Computed values

compound	symmetry	system	functional	remark	result
AgZn2AlTe4	I-42m, No. 121	V_Al, in the growth that favours it most	r2SCAN+rVV10 with HSE06 band edges	further charges may be stable	formation energy with Fermi level in mid gap 1.11 eV
beta-SeO2	Pmc21	(110) surface, ending in O over SeO	r2SCAN+rVV10	-	outer atoms move out from slab middle (O) 0.40 Å